Computed values

[PBEsol] Zr3N2O3 (space group Cmc21), +2% biaxial strain in the (100) plane: longest O bond length in the first coordination shell = 2.361 Å, out-of-plane strain normal to (100) = -1.830 %